Simulation summary

DFT-r2SCAN predicts that aluminium oxide (Al₂O₃) in Pna2₁ (-1% biaxial strain in the (001) plane) has a hole effective mass (harmonic mean over directions) of 3.086 m_e, a strain-induced change in total energy of 2.664 meV per atom and an average of the two in-plane principal stresses (tension taken as positive) of -4.804 GPa.
optB88-vdW gives W2Mo2Se3Te5 in P3m1 (+2% uniaxial strain along [0001], other dimensions held) a hole effective mass (harmonic mean over directions) of 0.744 m_e.
DFT-PBEsol predicts that ordered Sc₀.₅Al₀.₅N in P3m1 (on the lattice of InAlN2) has a hole effective mass (harmonic mean over directions) of 2.739 m_e.
DFT-PBEsol gives NaBBr₄ in Cmcm a hole effective mass (harmonic mean over directions) of 2.173 m_e.